DFT results

According to HSE06, chalcopyrite CaGeN2 has a theoretical band gap of 4.00 eV. At the r2SCAN level, Y2PdAs2 (P6_3mc) (remark: another defect is cheaper) shows an energy of the cheapest swap of two unlike atoms of 2.97 eV. According to r2SCAN, a (1 1 1)-oriented pyrochlore neodymium stannate surface (remark: may be polar) has a surface energy of 1.63 J/m2. At the r2SCAN level, a (10-14)-oriented SrCaO2 surface (R-3m) shows an ionization potential of 3.92 eV. According to r2SCAN+U, a (1 1 1)-oriented Rb2CeMnO4 surface (P2/m) has an adsorption energy of H on an anion of -0.30 eV. At the r2SCAN+DMFT at 600 K with a fixed double counting level, MnCo2 (P-3m1) (double counting: fixed, kelvin: 600) shows a magnetic ions' share of the states at the poorer edge of the gap by DMFT, taken as 0 if there is no gap or a wide band sets it of 0.00 %. According to the study of doping limits (r2SCAN+rVV10, against HSE06's band edges), zincblende GeSi has a n-type doping limit below the conduction-band bottom of -0.64 eV and a p-type doping limit above the valence-band top of -1.51 eV. According to r2SCAN, Sc3CdN (Pm-3m) has a bulk modulus of 111 GPa. According to AMSET in r2SCAN with spin-orbit coupling, Ba2PI (R-3m) (temperature: 300, carriers: electrons, doping: 19) has a mobility of electrons at 300 K by AMSET of 20 cm²/(V s), a Seebeck coefficient with 10¹⁹ electrons per cm³ at 300 K by AMSET of -308 μV/K and a peak power factor with electrons at 300 K by AMSET of 20.7 μW/(cm K²). At the r2SCAN level, BiSc6Se3 (P21/m) shows an energy of the cheapest swap of two unlike atoms of 2.68 eV. According to r2SCAN, zinc-blende GaAs (F-43m) has a density of 5.28 g/cm³ and a cohesive energy of 3.31 eV/atom. As measured, it has a density of 5.3 g/cm³ (298 K) and a cohesive energy of 3.35 eV per atom (Born-Haber cycle). At the r2SCAN level, CuAs2O6 (C2/m) shows a formation energy of -1.16 eV/atom. According to G₀W₀@r2SCAN, with the vacuum from r2SCAN, a (11-20)-oriented Sr6ScAl(BO3)6 surface (R-3) (remark: about 2.2 eV more on a face of like energy) has an electron affinity by G0W0 of -2.12 eV and an ionisation energy by G0W0 at the most stable face of 6.07 eV. At the r2SCAN level, Sc3Al2B2 (Cmmm) shows a largest atomic moment of 0.18 μB, a magnetisation of 0.00 T, a size of the spin polarisation at Fermi level of 0.00 % and a lead of parallel spins over the best other order of -6 meV per magnetic atom. At the r2SCAN+rVV10 level, a neutral Se vacancy (V_Se) in Cu2MgSiSe4 (Pmn2_1) (Se-rich) shows a formation energy of 2.94 eV. According to r2SCAN, YFe2Ge2 (I4/mmm) has a formation energy of -0.47 eV/atom. At the r2SCAN level, ScCu2Si2 (I4/mmm) shows a bulk modulus of 132 GPa. At the r2SCAN+DMFT at 600 K with J = 0.2 eV level, Ca5Ir3O12 (P-62m) (j: 0.2, double counting: following, bands: r2scan, kelvin: 600) shows a magnetic ions' share of the states at the poorer edge of the gap by DMFT, taken as 0 if there is no gap or a wide band sets it of 0.00 %. According to r2SCAN, a (3 2 1)-oriented CuCd3Zn12Se16 surface (I-43m) (remark: perhaps lowered by a distortion) has a surface energy of 0.54 J/m2. At the r2SCAN+rVV10 level, SrZn4O5 (P3m1) shows a volume of 13.3 Å³/atom. At the r2SCAN level, TmRh4Ge2 (Pnma) shows a formation energy of -0.83 eV/atom. According to r2SCAN+U+rVV10, CrTiNbO6 (P42nm) has a density of 5.00 g/cm³ and an energy above competing phases of 6 meV/atom. At the r2SCAN level, Li2Mg6Cu (P-3m1) shows a density of 2.13 g/cm³, an energy above competing phases of 32 meV/atom, a cohesive energy of 1.96 eV/atom and a states at Fermi level of 0.29 per eV per atom. According to r2SCAN, CuRuO4 (Cmmm) has a bulk modulus of 206 GPa. According to r2SCAN, Y4BSe3 (Cmmm) has a bulk modulus of 80 GPa. According to LDA, the (010) surface of Sc5As4Te (Immm) has a work function of 4.13 eV. At the r2SCAN+rVV10 level, Ca6Zn2O (P2_1/c) shows an elongation of the equilibrium shape of 1.02, a flatness of the equilibrium shape of 1.06, a share of the equilibrium shape on its main form of face of 13 %, a mean surface energy of the equilibrium shape of 0.706 J/m², a formation energy of a 5 nm particle of -0.622 eV per atom and a sphericity of the equilibrium shape of 0.96. At the r2SCAN+rVV10 level, gallium(III) selenide (P-3m1) shows a barrier to sliding of 3.01 meV/Å². At the HSE06 level, MnTaO4 (P-1) shows a formation energy of -2.51 eV/atom. At the r2SCAN, calibrated level, Cu3Sn (P63/mmc) (element: Sn) shows an isomer shift of ¹¹⁹Sn of 1.61 mm/s. According to r2SCAN+rVV10, Mg2HgZn2Se5 (I-4m2) has a density of 5.13 g/cm³, an energy above competing phases of 27 meV/atom and a cohesive energy of 3.06 eV/atom. At the the study of a defect (r2SCAN+rVV10, against HSE06's band edges) level, Ca on Sb's site in Sb2Se2S (R-3m) shows a defect's formation energy in mid-gap, under the growth that favours it of -0.04 eV.